{"compound": "monoclinic NdBiO2Te", "space_group": "P2_1/m", "method": "DFT (PBEsol)", "mean distance from the Nd site to its 4 nearest neighbours [Å]": 2.308}
{"compound": "orthorhombic Ti3Sn", "system": "-4.5% (001) biaxial strain, out-of-plane dimension fixed", "method": "DFT (r2SCAN)", "calculated band gap [eV]": 0.00}
{"compound": "rhombohedral Sc2TiInO6", "space_group": "R3", "system": "at 4 GPa", "method": "PET-OMat-S (machine-learned potential)", "volume [Å³ per atom]": 11.7}
{"compound": "orthorhombic Pd3S", "space_group": "Cmcm", "method": "r2SCAN+SOC", "calculated band gap [eV]": 0.00}
{"compound": "monoclinic C6H6Se4", "space_group": "P2_1", "system": "at 2 GPa", "method": "DD-r2SCANH+SOC", "calculated band gap [eV]": 1.83}
{"compound": "tetragonal Yb2NiPdSb2", "space_group": "P-4m2", "method": "SevenNet-l3i5 (machine-learned potential)", "elastic constant C44 [GPa]": 14.96, "Poisson's ratio (Hill average)": 0.359, "longitudinal speed of sound in a polycrystal [km/s]": 3.271, "transverse speed of sound in a polycrystal [km/s]": 1.533, "elastic Debye temperature [K]": 180.5}
{"compound": "cubic HfMo2Mn", "space_group": "F-43m", "method": "DFT (PBEsol)", "volume [Å³ per atom]": 15.1}
{"compound": "trigonal CaK2Se2", "space_group": "P-3m1", "method": "DFT (LDA)", "remark": "doubtful", "hole mass (harmonic mean over directions) [m_e]": 2.228}
{"compound": "ScSbSe3", "system": "sheet, -0.8% biaxial strain in its plane", "method": "DFT (r2SCAN)", "mean electron mass [electron masses]": 0.26}
{"compound": "Mg3Y2CuAu", "space_group": "C2", "system": "C2 order", "method": "SevenNet-l3i5 (machine-learned potential)", "transverse speed of sound in a polycrystal [km/s]": 1.740, "elastic Debye temperature [K]": 203.0}
{"compound": "tetragonal ordered Sr2Zn0.5Cd0.5Si2OS6", "space_group": "P-4", "method": "DFT (PBEsol)", "mean electron mass [electron masses]": 0.35}
{"compound": "Cu2CdGeS2Te2", "space_group": "Fmm2", "system": "+0.75% uniaxial strain along [001]", "method": "DFT (PBEsol)", "volume [Å³ per atom]": 23.5}